Simulation summary

Calculations on an In atom (with a share of the trapped electrons; neighbours O at 2.13, 2.15 and 2.16 Å; nearest metal Ga at 2.60 Å; 2.11 Å from the defect) at an O vacancy holding one H (charge -1; as H on metal; the missing O was bonded to 1 Ga and 3 Zn; nearest metals Zn at 2.0 Å, Ga at 2.0 Å, In at 2.1 Å, Zn at 2.8 Å and Ga at 2.9 Å) in melt-quenched amorphous InGaZnO4 (quench rate 3 K/ps) with LAK on r2SCAN geometries (remark: such values missed their lab check, which had only other elements; a learned potential made the glass; metals trap two of the electrons, and in HSE06 such forms are almost never as stable as charge +1) yield a quadrupole coupling C_Q of ¹¹⁵In of -349 MHz and a field-gradient asymmetry η of 0.77.